DFT results

r2SCAN+U predicts that Ti2V4O9 (P-3c1) has a volume of 10.3 Å3/atom.
r2SCAN+rVV10 gives the (110) face of BeSnP2 (#122) a surface formation energy of 1.15 J/m2.
Eliashberg theory (on r2SCAN's linear response, with PBEsol's spin-orbit correction) gives SrTaN2 (R-3m) a r2SCAN superconducting coherence length in the clean limit, including any spin-orbit correction of 28 nm, an electron–phonon coupling constant times mean square phonon energy (r2SCAN, including any spin–orbit correction) of 1232 meV² and an electron-phonon-coupling-weighted log-average phonon energy of 18.4 meV.
r2SCAN gives BaCu4O4 (#125) (remark: the magnetic order is undecided) a magnetization M of 0.22 μ_B/atom.
Boltzmann equation in r2SCAN predicts that MgCd2O3 (#36) has a r2SCAN BTE coherent share of κ_lat at room temperature of 1.74 %, a max-to-min anisotropy ratio of the phonon thermal conductivity at room temperature from r²SCAN BTE calculations of 1.67, a 300 K lattice thermal conductivity (LTC) in the lowest-κ direction from r2SCAN Boltzmann transport calculations of 6.72 W/(m K), an average phonon broadening relative to mode frequency at room temperature from the BTE with the r2SCAN functional of 1.30 % and a r²SCAN-calculated mean κ_ph at room temperature of 8.79 W/(m K).
r2SCAN gives wurtzite-derived Zn3MoN4 a ΔH_f of -0.36 eV per atom.
r2SCAN gives Zr4CN (#109) an electrical resistivity of a square nanowire 8 nm wide at room temperature (r2SCAN, with any SOC correction) of 51.7 μΩ·cm, a Drude relaxation time at room temperature (r2SCAN, with any spin-orbit correction) of 10.5 fs, a ρ_ph(77 K) from Ziman's formula (r2SCAN, with any SOC correction) of 4.56 μΩ·cm, a plasma frequency (r2SCAN, with any SOC correction) of 3.31 eV, a temperature coefficient of the phonon-limited resistivity at room temperature of 0.411 % per K and a r2SCAN electrical resistivity anisotropy ratio (max/min, including any SOC correction) of 1.22.
r2SCAN gives ScCoGe (#62) a ⟨σ_abs⟩/V over the 400–700 nm band for a small sphere in H₂O of 14.4 μm² per μm³.
the Bethe-Salpeter equation for an X-ray absorption spectrum (on r2SCAN's bands) predicts that YWN3 (C2/c) (remark: at one of N's 3 sites) has a σ_abs at the first N K-edge XAS peak (BSE) of 1.97 Mb.
r2SCAN predicts that orthorhombic neodymium(III) sulfide has a volume of 23.9 Å3/atom.
r2SCAN predicts that V2CAs (P63/mmc) has a volume of 11.8 Å3/atom.
r2SCAN+U predicts that Al4V2O9 (#165) has a shear modulus μ of 128 GPa and a Young's modulus of 328 GPa.
HSE06 gives SrMg2P2 (#164) a theoretical smallest direct gap of 2.98 eV.
rev-vdW-DF2 gives LaAsTe (#62) a density ρ of 6.68 g/cc and an energy relative to competing phases of -71 meV/atom.
Boltzmann equation in r2SCAN predicts that MnIrO4 (#65) (temperature: 300) (remark: without scattering by electrons or spins; metallic, and in good metals electrons carry most of the heat; the lattice part leaves out scattering by electrons, so may be too high) has a r²SCAN-calculated mean κ_ph at room temperature of 38.88 W/(m K), a 300 K lattice thermal conductivity (LTC) in the lowest-κ direction from r2SCAN Boltzmann transport calculations of 27.94 W/(m K) and a max-to-min anisotropy ratio of the phonon thermal conductivity at room temperature from r²SCAN BTE calculations of 2.04.
HSE06 predicts that CuZn2AlSe4 (#121) has a theoretical band gap E_g of 2.19 eV.